First-principles data

Within DFT-r2SCAN, the Ti3Pt5/Si(110) metal-semiconductor junction is found to have an interfacial energy of 0.46 J/m².
Within DFT-r2SCAN, the ZrB2/α-Ga2O3(0001) metal-semiconductor junction is found to have an interfacial energy of -1.84 J/m².
the WB/3C-SiC(001) metal-semiconductor junction was studied in DFT-r2SCAN, where its interfacial energy equals 1.26 J/m².
the NiSi/Si(110) metal-semiconductor junction, with Be segregated at the interface was studied in DFT-r2SCAN, where its interfacial energy equals 1.26 J/m².